Calculated properties

DFT-r2SCAN gives a (10-10) film of HfNbCSn (about 8 Å thick) a work function of 3.86 eV.

DFT-r2SCAN predicts that the (110) surface plane of Ag3In2Sn2 [C2/m] (9.0 Å thick layer) has a work function of 4.31 eV.

optB88-vdW gives the (010) surface plane of YScMn2CSi2 [Cm] (9.2 Å thick layer) a work function of 3.77 eV.

HISS predicts that the (100) surface of Mo5Ag [C2/m] (7.7 Å film) has a work function of 3.87 eV.